Computed values

formula & space group & case & theory & remark & result \\
\hline
InGa3PAs3 & R3m & (11-20) surface, 6.1 Å film & HSEsol+SOC & doubtful: it includes the strain energy of another functional's geometry & surface energy 0.75 J/m² \\
ZrCuGe & I4/mmm & - & PET-OMAD-S (machine-learned potential) & - & energy of formation -0.66 eV per atom \\
ordered Sr$_{0.5}$Ca$_{0.5}$ZnSi & P-3m1 & (11-20) face, 10.5 Å slab & PBEsol & - & work function 3.57 eV \\
ordered Cd$_{0.5}$Zn$_{0.5}$O & Cmc2$_1$ & (110) face, 9.1 Å slab & r2SCAN & doubtful: the cells may differ in a second way, such as a distortion that only some of them made, so their differences needn't come from the stated change & electron affinity 4.98 eV \\
V$_2$Mo & - & (110) surface slab, ~11 Å thick, outermost V replaced by Nb & BEEF-vdW & - & density of states within about 0.2 eV of the Fermi level 0.849 states/eV per atom \\
Ga5Al3As2Sb6 & Pm & neutral Sb vacancy (site 4 of 6), 32-atom cell & HSE06 & - & calculated gap between filled and empty levels 0.000 eV \\
TiCo$_4$Au & F-43m & - & PBEsol & - & volume 12.3 Å³ per atom \\
AgBGeO$_4$ & I-4 & - & MACE-MPA-0+D3(BJ) (machine-learned potential) & - & elastic constant C44 24.28 GPa; Poisson's ratio (Hill average) 0.373; longitudinal speed of sound in a polycrystal 5.643 km/s; transverse speed of sound in a polycrystal 2.541 km/s; elastic Debye temperature 370.5 K \\